{"formula": "Hf4MnRh3", "sg": "P4/mmm, no. 123", "case": "uniaxial strain ε = +2.4% along [110]", "xc": "r²SCAN", "density of states within about 0.2 eV of the Fermi energy [states/eV per atom]": 0.542, "energy difference ΔE with respect to the unstrained lattice [meV atom⁻¹]": 5.374, "tension-positive uniaxial stress [GPa]": 4.209}
{"formula": "C10H2F4O2Te", "sg": "P-1, no. 2", "xc": "r2SCAN+D3(BJ)", "E_form [eV atom⁻¹]": -0.43}
{"formula": "GaMgPt", "sg": "P-6m2, no. 187", "xc": "MACE-MPA-0 (machine-learned potential)", "volume [A^3/atom]": 16.7}
{"formula": "Cu2MgSiTe4", "sg": "Amm2, no. 38", "xc": "GGA-PBEsol", "E_form [eV atom⁻¹]": -0.16}